Calculated properties

An O atom (neighbours Zn at 1.95 Å (which has 4 O), In at 2.10 Å (5 O), In at 2.20 Å (6 O); H at 2.30 Å; 2.3 Å from the defect) at interstitial H (charge 0; as H on metal; nearest metals Zn at 1.8 Å, Zn at 2.0 Å, In at 2.3 Å, Ga at 2.7 Å and Ga at 3.1 Å) in amorphous phase of InGaZnO4 (270 K/ps quench) was studied in r²SCAN (remark: a learned potential made the glass; this form is never the stable one in HSE06), where its net s spin on the atom (in its PAW sphere) equals 0.005 electrons and its net p spin on the atom (in its PAW sphere) equals 0.183 electrons.

Within transition-state theory on rev-vdW-DF2//r2SCAN+rVV10, the reaction Ru(tmm)(CO)3 → C7H5O3Ru* + H* (by C-H scission; Ru(tmm)(CO)3 = tricarbonyl(trimethylenemethane)ruthenium) at a full inhibitor layer of ethanol (bound by EtOH → C2H5O* + ½ H2; 5.7 per nm²), less one molecule per cell, on bare Ru(0001) (1.57 nm² cell, gas at 10 Pa) (remark: not checked against measurements; the inhibitors move aside, over an unknown barrier; with estimated vibrations) is found to have a log10 of the rate constant of the reaction from the adsorbed state in s⁻¹ (250 °C) of 5.5.

Within ωB97M-V/SMD//B3LYP-D4 with 12 explicit outer waters and a learned potential's vibrations, the aqueous conversion of [Y(HO2)2(H2O)5]⁺ (capped square antiprismatic, singlet, ligand bound by 2 O and 2 OH, protonated at coordinated O ×2) to [Y(HO2)2(H2O)6]⁺ (capped square antiprismatic, singlet, ligand bound by 2 O and 1 OH, protonated at O and coordinated O) (balanced by liquid water; ligand, in any protonation state: peroxide) (remark: not checked against measurements; unsure by about 10 kJ/mol) is found to have a standard Gibbs energy change at 25 °C of 17.0 kJ/mol.

Within ωB97M(2) with measured sublimation enthalpies and rev-vdW-DF2's formation energy of the solid, the reaction 3 RhCp(CO)2(g) + 4 SiH3CH3(g) → Rh3Si4(s) + 19/5 CpH(g) + 6 CO(g) + 81/10 H2(g) (remark: the same calculation in ωB97M-V missed its lab check) is found to have a reaction enthalpy at 298 K of 1.11 eV.

Within transition-state theory on HSE06-D3(BJ)//r2SCAN+rVV10, the reaction FC6H4NH2 → C6H5FN* + H* (by N-H scission, opening one of the surface's Si-O bonds) on methylated a-SiO2 slab modeling SiOCH, bearing 2.8 Si-CH3 groups and 1.4 OH groups per nm² (in-plane cell area 1.45 nm², pressure of the gas 10 Pa) (remark: r2SCAN+rVV10 missed its lab check on sticking probabilities; one patch of a glass that a learned potential made; the slab may have a lower form) is found to have a Arrhenius activation energy of the reaction from the adsorbed state (250 °C) of 1.36 eV, a log10 of the rate constant of the reaction from the adsorbed state in s⁻¹ (250 °C) of -0.8, a log10 of the reverse rate constant in s⁻¹ (250 °C) of 3.2 and a log10 of the forward rate per site in s⁻¹, ignoring the reverse reaction (250 °C) of -5.2.

The reaction MoCl5 → MoCl4* + Cl* at a full inhibitor layer of butanethiol (bound by BuSH + OH* → C4H9S* + H2O; 3.3 per nm²) on amorphous HfO2 with 6.7 OH per nm² (1.19 nm² cell) was studied in r2SCAN+rVV10 (remark: not checked against measurements; one patch of a glass that a learned potential made; other bonds change too), where its reaction energy (from the separated reactants to the adsorbed products) equals -0.79 eV.

Within ωB97X-D3(BJ), an intermediate in the gas-phase exchange of ligands between MoCl4 and AlI3 to give MoCl3I and AlClI2 (spin triplet, original bonds retained alongside the new ones) is found to have a Al-Cl distance (bond that the reaction forms) of 2.19 Å and a Al-Cl Mayer bond order (bond that the reaction forms) of 0.82.

Within rev-vdW-DF2, the band of the O-H stretch of hydrogen-bonded OH bonded to two Al (7 modes per cell) on OH-terminated α-Al2O3(0001) with 15.3 bridging OH nm⁻² (1.4 nm² surface cell) (remark: such values missed their lab check in r2SCAN+rVV10) is found to have a harmonic wavenumber (intensity-weighted mean) of 3420 cm-1.